Calculated properties

Task: estimate the r2SCAN meta-GGA result for SiC in Cmc2_1.
Answer: net magnetic moment μ 0.00 μ_B/atom

Q: What does r²SCAN+rVV10 give for LiLaTiO4 in P4/nmm?
A: The density is 5.03 g cm⁻³, the ΔE vs. competing phases is 33 meV per atom and the cohesion energy is 6.53 eV atom⁻¹.

Task: estimate the evGW0 result for ZrICl in C2/m.
Answer: calculated E_gap 1.09 eV

Task: estimate the HSE06 hybrid DFT result for LuHO in F-43m.
Answer: calculated E_gap 5.03 eV

Task: estimate the r2SCAN meta-GGA result for Tl4PbTe3 in I4/mcm.
Answer: ΔEf -0.41 eV atom⁻¹

Q: What does HSE06 hybrid DFT give for Li3AlN2 in Ibam?
A: The calculated E_gap is 4.13 eV.
Experimentally, Li3AlN2 (cubic, Ia-3) has a band gap of 4.4 eV.

Q: What does r2SCAN meta-GGA give for CaPt6B3 in P3m1?
A: The net magnetic moment μ is 0.00 μ_B/atom.

Q: What does r²SCAN+rVV10 give for Sn3Ge2Sb2Te8 in P-3m1?
A: The net magnetic moment μ is 0.00 μ_B/atom.

Q: What does G0W0 from r²SCAN give for KSbF6 in Fm-3m?
A: The smallest vertical quasi-particle gap at the G₀W₀ level with an r²SCAN reference is 11.52 eV and the energy of the minimum direct gap above Eg in r²SCAN-based G₀W₀ is 0.00 eV.

Task: estimate the r2SCAN meta-GGA result for AgBiTe2 in R-3m.
Answer: occupied Ag d-band center -4.08 eV

Q: What does r2SCAN meta-GGA give for MnSb2Se4 in C2/m?
A: The largest atomic magnetic moment is 4.39 Bohr magnetons, the saturation magnetisation μ_0M_s is 0.00 T and the energy of the lowest non-ferromagnetic order relative to the ferromagnetic state is -11 meV per magnetic atom.

Q: What does HSEsol give for Rb2P2S6 in Immm?
A: The net magnetic moment μ is 0.00 μ_B/atom.